Calculated properties

HSE06 gives Na2Pb2S3 (C2/m) a separation of the closest pair of atoms of 2.660 angstrom. r2SCAN gives the (101) Fe₂Ge surface (#139) (11.3 Å film) a mean density of states in a window of roughly ±0.2 eV centred on E_F of 0.531 states/eV per atom, a spin polarization around the Fermi energy of -38.71 % and a largest single-site spin moment (m_max) of 2.848 μB. SevenNet-l3i5 (machine-learned potential) gives the (101) Zr₄NiP surface (#124) (8.1 Å film) a surface energy of 1.27 J m⁻². MACE-MPA-0 (machine-learned potential) gives HfZrIr₄ (#216) a formation energy per atom of -0.68 eV per atom. HSE06 predicts that the (11-20) surface of Pb2CdSe2Te (P-3m1) (8.6 Å film) has a computed band-gap energy of 1.81 eV. PBEsol+DMFT predicts that Cu replacing Ca in CaMnF₆ (#148) (1 in 4) has a maximum long-time d-shell magnetic moment in the paramagnetic phase of 2.956 μB and a largest instantaneous d-shell magnetic moment of 3.100 μB. HSEsol predicts that Sc₂Mn₃Al (#166) has a mean density of states in a window of roughly ±0.4 eV centred on E_F of 0.526 states/eV per atom. r2SCAN predicts that the (10-10) surface of Ca3PtGa3Sn2 (P-62m) (6.2 Å film) has a surface energy of 0.84 J m⁻².